Calculated properties

Formula & Case & Theory & Remark & Absolute difference in defect energy between the two domains [eV] \\
\hline
Ta in place of Hf paired with N in place of O at the 180° domain wall on (010) in polar orthorhombic (Pca21) Hf0.5Zr0.5O2 & charge state 0, 3-fold O site, defect positions (0, 0, 0) and (0.25, -0.25, 0.25) in the cell of the nonpolar parent phase, alternating cation layers along c, tetragonal pattern and polar-layer registry preserved, 1 defect/53 Å² of wall & LDA on r²SCAN+rVV10 geometries & not checked against measurements & 0.414 \\
Al on the Hf sublattice at the 180° domain boundary on (100) in polar orthorhombic HfO$_2$ (Pca2_1, No. 29) & tetragonal mode preserved across the wall, polar layers in registry, charge state -1, defect at (0.5, 0, 0.5) in the nonpolar parent cell, one defect per 51 Å² of wall & HSE06 on r²SCAN+rVV10 geometries & not checked against measurements; uncorrected for its images' field, which can attract the wall & 0.003 \\
substitutional La on the Hf site with a paired O vacancy at the 180° domain boundary on the (010) plane in polar Pca2₁ HfO$_2$ & unreversed tetragonal mode, in-register polar layers, q = +1, pair at nonpolar parent positions (0, 0, 0) and (-0.25, -0.25, -0.25), O site (CN = 3), A$_{DW}$ = 53 Å² per pair & r²SCAN on r²SCAN+rVV10 geometries & not checked against measurements; the defect's form is only metastable; uncorrected for its images' field, which can attract the wall; the defect changes its form as the wall passes & 0.297 \\
substitutional Y on the Zr site with a paired O vacancy at the 180° domain boundary on the (100) plane in polar Pca2₁ ZrO$_2$ & unreversed tetragonal mode, in-register polar layers, q = +1, pair at nonpolar parent positions (0, 0, 0) and (0.25, -0.25, 0.25), O site (CN = 3), A$_{DW}$ = 51 Å² per pair & HSE06 on r²SCAN+rVV10 geometries & not checked against measurements; the defect changes its form as the wall passes; uncorrected for its images' field, which can attract the wall & 0.072 \\
O vacancy at the 180° domain wall on (100) in polar orthorhombic (Pca2₁) Hf$_{0.5}$Zr$_{0.5}$O$_2$ & with the tetragonal pattern reversed and the polar layers in register, cations ordered in planes that alternate along c, charge +1, defect at (0.25, 0.75, 0.25) of the non-polar parent's cell, 3-fold O site, one defect per 51 Å² of wall & HSE06 on r²SCAN+rVV10 geometries & not checked against measurements; uncorrected for its images' field, which can attract the wall & 0.006 \\
substitutional Y on the Hf site with a paired O vacancy at the 180° domain boundary on the (010) plane in polar Pca2₁ Hf$_{0.5}$Zr$_{0.5}$O$_2$ & with the tetragonal pattern reversed and the polar layers in register, which is locally Pbca, cations ordered in planes that alternate along c, charge +1, defect at (0, 0, 0) and (-0.25, -0.25, 0.25) of the non-polar parent's cell, 3-fold O site, one defect per 53 Å² of wall & r²SCAN+rVV10 & not checked against measurements; uncorrected for its images' field, which can attract the wall; the defect changes its form as the wall passes & 0.000 \\
Al on the Hf sublattice at the 180° domain boundary on (100) in polar orthorhombic Hf$_{0.5}$Zr$_{0.5}$O$_2$ (Pca2_1, No. 29) & with the tetragonal pattern reversed and the polar layers in register, cations ordered in planes that alternate along c, charge -1, defect at (0, 0, 0) of the non-polar parent's cell, one defect per 51 Å² of wall & r²SCAN+rVV10 & not checked against measurements; uncorrected for its images' field, which can attract the wall & 0.000 \\
substitutional Sr on the Hf site with a paired O vacancy at the 180° domain boundary on the (010) plane in polar Pca2₁ HfO$_2$ & unreversed tetragonal mode, in-register polar layers, q = 0, pair at nonpolar parent positions (0, 0, 0) and (0.25, -0.25, -0.25), O site (CN = 3), A$_{DW}$ = 53 Å² per pair & HSE06 on r²SCAN+rVV10 geometries & not checked against measurements; the defect's form is only metastable; the defect changes its form as the wall passes & 0.307 \\
O vacancy at the 180° domain wall on (100) in polar orthorhombic (Pca2₁) ZrO$_2$ & tetragonal mode preserved across the wall, polar layers in registry, charge state 0, defect at (0.25, 0.75, 0.25) in the nonpolar parent cell, 3-fold coordinated O site, one defect per 51 Å² of wall & LDA on r²SCAN+rVV10 geometries & not checked against measurements & 0.001 \\
Si_Hf defect at the head-to-tail 90° (011) domain wall in Pca21 Hf$_{0.5}$Zr$_{0.5}$O$_2$ & a twin that exchanges b and c, by the operation (a,c,b), cations ordered in planes that alternate along a, charge 0, defect at (0, 0, 0) of the non-polar parent's cell, one defect per 75 Å² of wall & r²SCAN+rVV10 & not checked against measurements & 0.000 \\
Si on the Zr sublattice at the 180° domain boundary on (010) in polar orthorhombic ZrO$_2$ (Pca2_1, No. 29) & tetragonal mode preserved across the wall, polar layers in registry, charge state 0, defect at (0, 0, 0) in the nonpolar parent cell, one defect per 54 Å² of wall & LDA on r²SCAN+rVV10 geometries & not checked against measurements; the defect partly reverses its neighbours & 0.001 \\
proton bonded to O at the 180° domain wall on (010) in polar orthorhombic (Pca2₁) HfO$_2$ & tetragonal order parameter reversed, polar layers unshifted, local Pbca symmetry, defect charge +1, position (0.25, 0.25, 0.25) in the nonpolar reference cell, O site with CN = 4, one defect per 53 Å² of DW & r²SCAN+rVV10 & not checked against measurements; the proton changes its anion as the wall passes; uncorrected for its images' field, which can attract the wall & 0.000 \\
N_O defect at the head-to-tail 90° (011) domain wall in Pca21 HfO$_2$ & a twin that exchanges b and c, by the operation (a,c,b), charge -1, defect at (0.25, 0.75, 0.25) of the non-polar parent's cell, O site 3-fold in one domain and 4-fold in the other, one defect per 74 Å² of wall & r²SCAN+rVV10 & not checked against measurements; the periodic cell distorts the wall's potential step; uncorrected for its images' field, which can attract the wall & 0.355 \\
substitutional La on the Zr site with a paired O vacancy at the 180° domain boundary on the (100) plane in polar Pca2₁ ZrO$_2$ & with the tetragonal pattern reversed and the polar layers in register, charge +1, defect at (0, 0, 0) and (0.25, -0.25, 0.25) of the non-polar parent's cell, 3-fold O site, one defect per 51 Å² of wall & PBEsol on r²SCAN+rVV10 geometries & not checked against measurements; uncorrected for its images' field, which can attract the wall & 0.003 \\
Y on the Hf sublattice at the 180° domain boundary on (100) in polar orthorhombic HfO$_2$ (Pca2_1, No. 29) & tetragonal mode preserved across the wall, polar layers in registry, charge state -1, defect at (0.5, 0, 0.5) in the nonpolar parent cell, one defect per 51 Å² of wall & r²SCAN+rVV10 & not checked against measurements; uncorrected for its images' field, which can attract the wall & 0.000 \\
O vacancy at the 180° domain wall on (100) in polar orthorhombic (Pca2₁) HfO$_2$ & tetragonal mode preserved across the wall, polar layers in registry, charge state +2, defect at (0.25, 0.75, 0.25) in the nonpolar parent cell, 3-fold coordinated O site, one defect per 51 Å² of wall & LDA on r²SCAN+rVV10 geometries & not checked against measurements; the defect changes its form as the wall passes; uncorrected for its images' field, which can attract the wall & 0.006 \\
substitutional La on the Hf site with a paired O vacancy at the 180° domain boundary on the (100) plane in polar Pca2₁ Hf$_{0.5}$Zr$_{0.5}$O$_2$ & tetragonal distortion pattern reversed, polar layers aligned, cation layers alternating along c, charge state +1, defect pair at (0, 0, 0) and (-0.25, -0.25, -0.25) in the nonpolar parent cell, 3-fold coordinated O site, wall area 51 Å² per pair & r²SCAN+rVV10 & not checked against measurements; the defect changes its form as the wall passes; uncorrected for its images' field, which can attract the wall & 1.587 \\
Al in place of Zr at the 180° domain wall on (100) in polar orthorhombic (Pca21) ZrO2 & with the tetragonal pattern reversed and the polar layers in register, charge -1, defect at (0, 0, 0) of the non-polar parent's cell, one defect per 51 Å² of wall & r²SCAN on r²SCAN+rVV10 geometries & not checked against measurements; uncorrected for its images' field, which can attract the wall & 0.007 \\
La substituting for Al at the 180° domain wall on (21$\bar{3}$0) in wurtzite AlN & IDB* with kinks 2.5 u.c. apart, migration step = shift of the existing kinks, q = 0, A$_{wall}$ = 82 Å² per defect & PBEsol on r²SCAN+rVV10 geometries & not checked against measurements & 0.001 \\
Si in place of Hf at the head-to-tail 90° domain wall on (011) in polar orthorhombic (Pca21) HfO2 & a twin that exchanges b and c, by the operation (a,c,b), charge 0, defect at (0.5, 0.5, 0) of the non-polar parent's cell, one defect per 74 Å² of wall & r²SCAN on r²SCAN+rVV10 geometries & not checked against measurements & 0.007 \\
Mg on the Hf sublattice at the 180° domain boundary on (010) in polar orthorhombic Hf$_{0.5}$Zr$_{0.5}$O$_2$ (Pca2_1, No. 29) & tetragonal pattern preserved, polar layers aligned, layered cation ordering alternating along c, charge state -2, defect at (0, 0, 0) in the nonpolar parent cell, one defect per 53 Å² of wall area & LDA on r²SCAN+rVV10 geometries & not checked against measurements; uncorrected for its images' field, which can attract the wall & 0.002 \\